Computed values

compound	system	theory	remark	BE(Cu 2p3/2) relative to the Fermi edge with single-line experimental calibration [eV]	Cu 2p3/2 core-level shift with respect to the substrate line [eV]
bare Cu(100)	surface Cu atom (bonded to 8 Cu, and to N and Si of the adsorbate; level with the adsorbate-free surface's top heavy atom) beside reacted trisilylamine (split into H8NSi3 (on Cu) and H (on Cu)), coverage 0.99 per nm²	RPBE ΔSCF on r2SCAN+rVV10 geometries	its lab check passed, but had no case like this; other products may be lower	932.76	-0.06